Calculated properties

InF3 surface with (01-12) orientation, ligand transfer F* + HI → I* + HF, which hands I to a top In atom (originally bonded to 6 F), A = 1.17 nm² per surface cell by ωB97M-V//r²SCAN+rVV10 (remark: not checked against measurements) => energy of the most strongly bound state found (relative to the separated reactants) -1.65 eV, reaction energy (from the most strongly bound state found to the separated products) 1.05 eV
α-phase AlF3(11-20), ligand transfer F* + Si(CH3)4 → CH3* + SiF(CH3)3, which hands CH3 to a top Al atom (originally bonded to 5 F), A = 1.39 nm² per surface cell by ωB97M-V//r²SCAN+rVV10 (remark: not checked against measurements) => energy of the most strongly bound state found (relative to the separated reactants) -1.34 eV, reaction energy (from the most strongly bound state found to the separated products) 1.48 eV
LaF3 surface with (0001) orientation, ligand transfer F* + BBr3 → Br* + BFBr2, which hands Br to a top La atom (originally bonded to 9 F), A = 1.33 nm² per surface cell by rev-vdW-DF2//r²SCAN+rVV10 (remark: not checked against measurements) => energy of the most strongly bound state found (relative to the separated reactants) -1.95 eV, reaction energy (from the most strongly bound state found to the separated products) 1.16 eV
fluorinated β-Ga2O3(010), with 11.6 F per nm², ligand transfer F* + Al(CH3)3 → CH3* + AlF(CH3)2, which hands CH3 to a top Ga atom (originally bonded to 3 F and 2 O), 1.37 nm² cell by r²SCAN+rVV10 (remark: not checked against measurements; the surface is metastable, as it has a lower form) => energy of the most strongly bound state found (relative to the separated reactants) -3.66 eV, reaction energy (from the most strongly bound state found to the separated products) 2.54 eV